Computed values

amorphous HfO2 surface with an OH density of 6.7 nm⁻², GaCl3 adsorbed on a full inhibitor layer of aniline (bound by aniline + OH* → C6H6N* + H2O; 4.2 per nm²), less one molecule per cell,, supercell area of 1.19 nm² / transition-state theory on rev-vdW-DF2//r2SCAN+rVV10 (remark: not checked against measurements; one patch of a glass that a learned potential made; with estimated vibrations) / Arrhenius activation energy for molecular desorption (250 °C) 1.00 eV / log10(k_des/s⁻¹) for molecular desorption at 150 °C 6.0 / log10(k_des/s⁻¹) for molecular desorption at 250 °C 8.3 / log10(k_des/s⁻¹) for molecular desorption at 350 °C 9.8